Simulation summary

Within rev-vdW-DF2//r2SCAN+rVV10, ZrCl<sub>4</sub> on clean InP(110) (molecular adsorption, coverage 0.68 nm⁻²) (remark: the same calculation in r2SCAN+rVV10 missed its lab check) is found to have an adsorption energy (negative if bound) of -1.23 eV.

Within r2SCAN ΔSCF, a Zn atom (with a share of the trapped electrons; neighbours O at 1.95, 2.01 and 2.05 Å; nearest metal In at 2.64 Å; 5.38 Å from the defect) at interstitial H (charge -1; as a hydroxyl; nearest metals Ga at 2.5 Å, In at 2.8 Å, Zn at 3.1 Å, Ga at 3.2 Å and Zn at 5.4 Å) in InGaZnO<sub>4</sub> in a low-density amorphous state at 5.24 g/cm³ (remark: not checked against measurements; a learned potential made the glass; it may ionize in a larger cell; metals trap two of the electrons, and in HSE06 such forms are almost never as stable as charge +1; includes a lasting rearrangement of the glass; without the cell's charged background, about 0.2 eV higher per unit of positive charge) is found to have a core-level Zn 2p binding-energy shift (relative to its element's mean in the defect-free film) of -0.19 eV.

the elementary step CH<sub>2</sub>CHO* + * → CHCHO* + H* on Cu(111) was studied in r2SCAN+rVV10//rev-vdW-DF2 (remark: the same calculation in rev-vdW-DF2 missed its lab check), where its activation barrier from the adsorbed reactant equals 1.07 eV.

Within HSE06, the P<sub>Si</sub>–H<sub>i</sub> pair in 4H-silicon carbide (global-minimum configuration found for each charge state) (remark: the pair may not be bound; it may have changed its form; not checked against measurements) is found to have a change in formation energy at +2% biaxial strain in the (001) plane (charge +2, Fermi level at the valence band top) of 175 meV.

Within HSE06, the Os<sub>C</sub> defect in cubic diamond (carbon) (global-minimum configuration found for each charge state) is found to have a transition level above the valence band top at a hydrostatic volume change of -1.5% (0/-1) of 5.120 eV, a transition level above the valence band top at a hydrostatic volume change of +1.5% (0/-1) of 5.064 eV, a transition level above the valence band top at -2% biaxial strain in the (001) plane in the most favourable orientation (0/-1) of 4.984 eV, a transition level above the valence band top at -1% strain under uniaxial stress along [110] in the most favourable orientation (0/-1) of 5.033 eV and a transition level above the valence band top at +1% strain under uniaxial stress along [110] in the most favourable orientation (0/-1) of 4.983 eV.

gaseous RhCp(C2H4)⁺ (doublet, cation of: (cyclopentadienyl)(ethylene)rhodium) was studied in ωB97X-D3(BJ), where its zero-point energy equals 3.785 eV.

Within ωB97X-D3(BJ), the vapor-phase conversion of RuF5 and Si2H6 into RuHF4 and SiH3SiH2F by exchange of ligands is found to have a Ru-F distance (reacting bond in the first reactant) of 1.83 Å, a Ru-F Mayer bond order (reacting bond in the first reactant) of 0.89, a Hirshfeld charge on the Ru in the first reactant of 1.02 e, a Si-H distance (reacting bond in the second reactant) of 1.49 Å, a Si-H Mayer bond order (reacting bond in the second reactant) of 0.95 and a Hirshfeld charge on the Si at the reaction site in the second reactant of 0.2 e.

gaseous Si(NMe2)2(OiPr) (name: bis(dimethylamido)(isopropoxo)silicon) was studied in ωB97M-V//ωB97X-D3(BJ), where its share of the orbital emptied by vertical ionization that lies outside the free atoms' occupied shells equals 5 % and its root-mean-square radius of the orbital emptied by vertical ionization equals 1.8 Å.

Within r²SCAN, an O atom (bonded to 4 In at 2.18 to 2.34 Å) in am-In<sub>2</sub>O<sub>3</sub> (defect-free quenched configuration #3) (remark: such values missed their lab check; a learned potential made the glass) is found to have a quadrupole coupling C_Q of ¹⁷O of 1.99 MHz and a field-gradient asymmetry η of 0.43.

The As<sub>Ga</sub> defect in zinc blende gallium phosphide (space group F-43m) (charge q = 0, n<sub>def</sub> = 1×10²⁰ cm⁻³) was studied in r2SCAN + T-matrix and Boltzmann transport (remark: this method missed its lab check), where its reduction of the lattice thermal conductivity at 300 K equals 74 % and its added thermal resistivity at 300 K equals 27 m K/kW.

Within r2SCAN+rVV10, a freestanding ZrO<sub>2</sub> membrane with (211) faces and 5 cation layers, derived from the antipolar orthorhombic Pbca polymorph (hkl in the 10.1 × 5.3 × 5.1 Å cell setting, 8 H<sub>2</sub>O/91 Å² adsorbed on each face) (remark: not checked against measurements) is found to have a mean cation Bader charge in cation layer 1 (counted from the surface, mean of both faces) of 2.68 e, a mean cation Bader charge in cation layer 2 (counted from the surface, mean of both faces) of 2.68 e and a mean cation Bader charge in cation layer 3 (counted from the surface, mean of both faces) of 2.68 e.

Within optB88-vdW//rev-vdW-DF2, the reaction SiF3I* → SiF3* + I* on Si-terminated CoSi2(111) (remark: not checked against measurements) is found to have a reaction energy (each species adsorbed separately) of -1.23 eV.

Within RPBE//r2SCAN+rVV10, the reaction Si-H* + Hf(NEtMe)4 → Si-Hf(NEtMe)3* + HNEtMe (ligand exchange on a hydrogen-ended surface) on Si(100)-(2×1), with one H on each dimer atom (1.18 nm² cell) (remark: not checked against measurements) is found to have an adsorption energy before reaction (negative if bound) of 0.67 eV, a reaction energy (from the separated reactants to the separated products) of 0.66 eV, a reaction energy (from the separated reactants to the separated products, at the best site found) of 0.54 eV, a reaction energy (from the separated reactants to the adsorbed products, before desorption) of 1.62 eV and a desorption energy of the gaseous product of -0.95 eV.

polar Pca2₁ HfO<sub>2</sub> containing Y on 6.25% of cation sites together with compensating O-site vacancies on 1.56% of O sites (fully relaxed, one Hf<sub>30</sub>Y<sub>2</sub>O<sub>63</sub> SQS, uniform shift-across (SA) switching path through Pbcm, O passing through the cation planes) was studied in r2SCAN+rVV10 (remark: not checked against measurements), where its switching barrier equals 164.3 meV per formula unit, its energy of the reversed state relative to the start, with the dopants left in place equals 3.2 meV per formula unit and its spontaneous polarization (half the charge switched along c) equals 67.5 μC/cm².

Within transition-state theory on HSE06-D3(BJ)//r2SCAN+rVV10, the reaction O-H* + MoO2Cl2 → O-MoO2Cl* + HCl at a full inhibitor layer of acetylacetone (enol) (bound by Hacac + OH* → C5H7O2* + H2O; 3.6 per nm²), less one molecule per cell, on amorphous Al<sub>2</sub>O<sub>3</sub> with 7.2 OH/nm² (lateral cell area 1.11 nm², under 10 Pa of gas) (remark: not checked against measurements; from a constrained structure, not a true saddle; one patch of a glass that a learned potential made; the slab has a lower form; the top may be a constrained point on the way into the layer; with estimated vibrations) is found to have a Arrhenius activation energy of the reaction from the adsorbed state (400 °C) of 0.30 eV, a log10 of the rate constant of the reaction from the adsorbed state in s⁻¹ (400 °C) of 10.1, a log10 of the reverse rate constant in s⁻¹ (400 °C) of 6.4 and a log10 of the reaction probability per collision (400 °C) of -3.9.

Within HISS + transition-state theory with a kT/h prefactor, a Ga dangling bond (backed by three N) near the interface of Al2O3 on Al0.25Ga0.75N(0001) (0.9 Å into the Al0.25Ga0.75N from interface 1, the Ga face, (0001), of Al0.25Ga0.75N against Al2O3, total charge 0, reaction: Ga-H + H2O → Ga-OH + H2) (remark: one path at one site in one model; not checked against measurements) is found to have a log10 of the zero-point-corrected forward rate per second (at 125 °C) of 4.4 and a log10 of the zero-point-corrected forward rate per second (at 400 °C) of 8.1.

the gas-phase dissociation ZnMe(OEt)⁺ → ZnMe + OEt⁺ (rearranged) was studied in ωB97M-V//ωB97X-D3(BJ) (remark: not checked against measurements), where its dissociation energy at 0 K equals 1.08 eV.

Within ωB97M-V//ωB97X-D3(BJ), the gas-phase dissociation SiCpF3⁺ → SiCpF2 + F⁺ (remark: not checked against measurements) is found to have a dissociation energy at 0 K of 15.79 eV.

Within B3LYP-D4/C-PCM, the fourth intermediate in the aqueous cleavage of the Si-N bond of Si(NH2)2F-NHSiH3 (a cluster model of silicon nitride) by water (helped by NH4⁺) (3 further explicit waters, etchant at 1 mol/L, associative path; at this point: adduct) is found to have a Si-N distance (bond to the leaving group) of 1.720 Å, a Si-O distance (new bond) of 1.643 Å and an angle between the new bond and the bond to the leaving group of 124 degrees.

Within HSE06 (partly with r2SCAN force constants) + T-matrix and Boltzmann transport, the N<sub>O</sub> defect in rutile tin dioxide (1 × 10²⁰ cm⁻³ neutral defects, each with 1 unpaired spin) (remark: the same calculation in r2SCAN missed its lab check; leaves out scattering by the defect's spin or reorientation) is found to have a mean phonon-defect scattering rate from the force-constant change alone (1.5 THz) of 0.10 ns⁻¹, a mean phonon-defect scattering rate from the force-constant change alone (2 THz) of 0.38 ns⁻¹, a mean phonon-defect scattering rate from the force-constant change alone (3 THz) of 3.4 ns⁻¹, a mean phonon-defect scattering rate from the force-constant change alone (4 THz) of 6.1 ns⁻¹, a mean phonon-defect scattering rate from the force-constant change alone (6 THz) of 5.3 ns⁻¹ and a mean phonon-defect scattering rate from the force-constant change alone (8 THz) of 21 ns⁻¹.

an isolated Ru adatom on Ta(110) with 25% Sn in the top layer was studied in r2SCAN+rVV10 (remark: this method missed its lab check on metal adatoms; the added element's arrangement is assumed), where its adsorption energy from the free atom (negative if bound) equals -6.198 eV.

Within PBEsol, Pt_5 cluster adsorbed on Ru(0001) (most stable configuration found, no reaction with the surface) (remark: the same calculation in r2SCAN+rVV10 missed its lab check; a larger cell may hold a lower, longer shape) is found to have a binding energy per atom against isolated adatoms (positive if bound) of 0.41 eV, an energy to detach one atom as an isolated adatom of 0.75 eV, an energy per atom relative to the bulk metal of 0.18 eV and an energy to split into adsorbed clusters of 3 and 2 atoms of 0.78 eV.

a lone Cu adatom at a square-microfaceted A step on Ir(111) was studied in transition-state theory on r2SCAN+rVV10 (remark: this method missed its lab check on barriers), where its rate per path of hopping on the terrace (25 °C) equals 2.9e+09 s⁻¹, its rate per path of hopping on the terrace (100 °C) equals 1.1e+10 s⁻¹ and its rate per path of hopping on the terrace (250 °C) equals 5.1e+10 s⁻¹.

Mn solute atom at an Mo lattice site, coherent TB on (112), in cubic molybdenum (space group Im-3m) was studied in PBEsol on r2SCAN geometries (remark: not checked against measurements; this method finds another magnetic state), where its segregation energy (on the site nearest the fault plane, negative if bound) equals -0.082 eV and its segregation energy (on the lowest site near the fault, negative if bound) equals -0.183 eV.